First-principles data

the Boltzmann equation for a metal (on r2SCAN's electron-phonon coupling, with PBEsol's spin-orbit correction) gives VW2C2 (space group R-3m) a conduction-electron mean free path at 300 K calculated with r2SCAN plus any correction for spin-orbit interaction of 2.7 nm, a phonon-limited electrical resistivity at 300 K of 42.45 μΩ-cm, a line resistivity at 8 nm linewidth and 300 K (square cross-section, r2SCAN with any spin-orbit coupling correction) of 43.6 μΩ-cm, a r2SCAN Drude scattering time τ of electrons at 300 K, including any SOC correction of 5.3 fs, a resistivity anisotropy ρ_max/ρ_min (r2SCAN, with any spin-orbit correction) of 2.10 and a phonon-limited resistivity at 300 K along the most conductive direction (r2SCAN, with any spin-orbit correction) of 35.05 μΩ-cm.
the Boltzmann equation for a metal (on r2SCAN's electron-phonon coupling, with PBEsol's spin-orbit correction) gives Pt2Rh5 (space group #139) a conduction-electron mean free path at 300 K calculated with r2SCAN plus any correction for spin-orbit interaction of 5.0 nm, a phonon contribution to the electrical resistivity at 300 K at the r2SCAN level, with any spin-orbit coupling (SOC) correction included of 10.93 μΩ-cm, a line resistivity at 8 nm linewidth and 300 K (square cross-section, r2SCAN with any spin-orbit coupling correction) of 13.2 μΩ-cm, a r2SCAN Drude scattering time τ of electrons at 300 K, including any SOC correction of 9.0 fs, an electrical resistivity anisotropy ratio (max/min) of 1.50 and a phonon contribution to the resistivity at T = 300 K along the best-conducting axis of 9.72 μΩ-cm.
phonons alone in r2SCAN, at 300 K predicts that Ba2RhZn (space group #194) has a conduction-electron mean free path at 300 K calculated with r2SCAN plus any correction for spin-orbit interaction of 4.0 nm and a phonon-limited electrical resistivity at 300 K of 53.93 μΩ-cm.
phonons alone in r2SCAN, at 300 K gives Sc5Se6 (space group #12) a conduction-electron mean free path at 300 K calculated with r2SCAN plus any correction for spin-orbit interaction of 5.5 nm and a phonon contribution to the electrical resistivity at 300 K at the r2SCAN level, with any spin-orbit coupling (SOC) correction included of 37.46 μΩ-cm.
phonons alone in r2SCAN, at 300 K predicts that Ag4Ba5Mg4 (space group #87) has a conduction-electron mean free path at 300 K calculated with r2SCAN plus any correction for spin-orbit interaction of 3.6 nm and a phonon contribution to the electrical resistivity at 300 K at the r2SCAN level, with any spin-orbit coupling (SOC) correction included of 74.84 μΩ-cm.
phonons alone in r2SCAN, at 300 K predicts that CaAg2Si2 (space group I4/mmm) has a conduction-electron mean free path at 300 K calculated with r2SCAN plus any correction for spin-orbit interaction of 17.1 nm and a phonon-limited electrical resistivity at 300 K of 9.00 μΩ-cm.
the Boltzmann equation for a metal (on r2SCAN's electron-phonon coupling, with PBEsol's spin-orbit correction) predicts that AlHf3N2 (space group #194) has a conduction-electron mean free path at 300 K calculated with r2SCAN plus any correction for spin-orbit interaction of 5.2 nm, a phonon contribution to the electrical resistivity at 300 K at the r2SCAN level, with any spin-orbit coupling (SOC) correction included of 54.30 μΩ-cm, a line resistivity at 8 nm linewidth and 300 K (square cross-section, r2SCAN with any spin-orbit coupling correction) of 67.2 μΩ-cm, a r2SCAN Drude scattering time τ of electrons at 300 K, including any SOC correction of 11.9 fs, an electrical resistivity anisotropy ratio (max/min) of 1.41 and a phonon contribution to the resistivity at T = 300 K along the best-conducting axis of 49.00 μΩ-cm.
phonons alone in r2SCAN, at 300 K predicts that NY2Zn (space group #63) has a conduction-electron mean free path at 300 K calculated with r2SCAN plus any correction for spin-orbit interaction of 4.8 nm and a phonon contribution to the electrical resistivity at 300 K at the r2SCAN level, with any spin-orbit coupling (SOC) correction included of 56.49 μΩ-cm.
the Boltzmann equation for a metal (on r2SCAN's electron-phonon coupling, with PBEsol's spin-orbit correction) predicts that AuPb2Sn (space group #121) has a conduction-electron mean free path at 300 K calculated with r2SCAN plus any correction for spin-orbit interaction of 2.1 nm, a phonon-limited electrical resistivity at 300 K of 127.76 μΩ-cm, a line resistivity at 8 nm linewidth and 300 K (square cross-section, r2SCAN with any spin-orbit coupling correction) of 82.3 μΩ-cm, a r2SCAN Drude scattering time τ of electrons at 300 K, including any SOC correction of 3.2 fs, a resistivity anisotropy ρ_max/ρ_min (r2SCAN, with any spin-orbit correction) of 2.98 and a phonon-limited resistivity at 300 K along the most conductive direction (r2SCAN, with any spin-orbit correction) of 71.14 μΩ-cm.
the Boltzmann equation for a metal (on r2SCAN's electron-phonon coupling, with PBEsol's spin-orbit correction) gives SrIrIn4 (space group Pmma) a conduction-electron mean free path at 300 K calculated with r2SCAN plus any correction for spin-orbit interaction of 13.1 nm, a phonon contribution to the electrical resistivity at 300 K at the r2SCAN level, with any spin-orbit coupling (SOC) correction included of 27.26 μΩ-cm, a line resistivity at 8 nm linewidth and 300 K (square cross-section, r2SCAN with any spin-orbit coupling correction) of 32.5 μΩ-cm, a r2SCAN Drude scattering time τ of electrons at 300 K, including any SOC correction of 17.8 fs, an electrical resistivity anisotropy ratio (max/min) of 2.80 and a phonon contribution to the resistivity at T = 300 K along the best-conducting axis of 16.86 μΩ-cm.
phonons alone in r2SCAN, at 300 K predicts that SSe4Y5 (space group #139) has a conduction-electron mean free path at 300 K calculated with r2SCAN plus any correction for spin-orbit interaction of 2.9 nm and a phonon-limited electrical resistivity at 300 K of 50.15 μΩ-cm.
the Boltzmann equation for a metal (on r2SCAN's electron-phonon coupling, with PBEsol's spin-orbit correction) predicts that InSn3Y2 (space group #65) has a conduction-electron mean free path at 300 K calculated with r2SCAN plus any correction for spin-orbit interaction of 7.1 nm, a phonon contribution to the electrical resistivity at 300 K at the r2SCAN level, with any spin-orbit coupling (SOC) correction included of 24.85 μΩ-cm, a line resistivity at 8 nm linewidth and 300 K (square cross-section, r2SCAN with any spin-orbit coupling correction) of 37.2 μΩ-cm, a r2SCAN Drude scattering time τ of electrons at 300 K, including any SOC correction of 8.0 fs, an electrical resistivity anisotropy ratio (max/min) of 1.28 and a phonon contribution to the resistivity at T = 300 K along the best-conducting axis of 21.31 μΩ-cm.